a free-standing (001) film of 6 cation layers cut from tetragonal (P42/nmc) HfO2, indexed on a 3.6 × 3.6 × 5.2 Å cell, with 2 H2O taken up on each face per 25 Å² cell / LDA on r2SCAN+rVV10 geometries (remark: the same calculation in r2SCAN+rVV10 missed its lab check; the film left that phase as it relaxed, and what it became depends on the search) / E_ads per H₂O on the clean slab (negative if exothermic): -2.010 eV
freestanding (010)-oriented ZrO₂ thin film 2 cation layers thick, cut from the ferroelectric orthorhombic Pca2_1 phase, P ∥ c, 2 H₂O(ads) per face, 27 Å² cell / PBEsol on r2SCAN+rVV10 geometries (remark: the same calculation in r2SCAN+rVV10 missed its lab check; rough, as the bare film leaves this phase) / E_ads per H₂O on the clean slab (negative if exothermic): -1.171 eV
a free-standing (100) film of 8 cation layers cut from tetragonal (P42/nmc) Hf0.5Zr0.5O2, indexed on a 3.6 × 3.6 × 5.2 Å cell, Hf and Zr in alternate planes, with 1 × (O replaced by 2 F) on each face per 37 Å² cell / one-shot HSE06 on r2SCAN+rVV10 orbitals and geometries (remark: not checked against measurements; it may have no barrier to the lower form; rough, as the bare film leaves this phase; only metastable) / formation energy of the F-substituted slab from the clean slab and HF with loss of H₂O, per O replaced by 2 F (negative if favourable): -2.217 eV